Within r²SCAN, a F atom occupying an O lattice site (F(O)) in alpha-quartz SiO2 (net spin moment: 1 μB for charge 0, 0 μB for charge -1, metastable defect configuration for charge -1) (remark: one charge is never the lowest (negative U)) is found to have a ΔQ (0/-1) of 2.81 amu^½ Å and a max. atomic displacement, 0/-1 of 0.27 Å.
Within DD-r2SCAN, a N interstitial defect (N(i)) in m-HfO2 (overall spin moment 1 μB when the defect charge is -2, 0 μB when it is -3) (remark: one charge is never the lowest (negative U); the same atoms are lower as another defect) is found to have a ΔQ (-2/-3) of 7.49 amu^½ Å and a max. atomic displacement, -2/-3 of 0.46 Å.
An Al atom occupying a Si lattice site (Al(Si)) in 4H-SiC (P63mc) (at a hexagonal (h) Si lattice site, total spin moment 1 μB in the 0 charge state and 0 μB in the -1 charge state) was studied in HSE, where its ΔQ (0/-1) equals 0.49 amu^½ Å and its max. atomic displacement, 0/-1 equals 0.04 Å.
Within DD-r2SCAN, Ir on Si's site in beta-Si3N4 (P63/m) (net spin 1 μB at charge -4 and 0 μB at charge -5) (remark: an unsure charge correction) is found to have a ΔQ (-4/-5) of 2.01 amu^½ Å and a max. atomic displacement, -4/-5 of 0.13 Å.
A substitutional Be atom (Be(Si)) in c-Si (overall spin moment 0 μB when the defect charge is 0, 1 μB when it is -1) was studied in HISS (remark: the spin is unsure), where its ΔQ (0/-1) equals 1.55 amu^½ Å and its max. atomic displacement, 0/-1 equals 0.23 Å.
A Ga-site vacancy (V(Ga)) in wurtzite GaN (net spin moment: 0 μB for charge +1, 1 μB for charge 0, metastable defect configuration for charge 0) was studied in DD-r2SCAN (remark: the spin is unsure; may be a broken-symmetry spin state), where its ΔQ (+1/0) equals 1.92 amu^½ Å and its max. atomic displacement, +1/0 equals 0.19 Å.
Within HISS, an Os atom occupying a Ga lattice site (Os(Ga)) in InGaZnO4 (P2/m) (no cation disorder, net spin moment per supercell 2 μB in charge state +1 and 3 μB in charge state 0) is found to have a ΔQ (+1/0) of 2.60 amu^½ Å and a max. atomic displacement, +1/0 of 0.21 Å.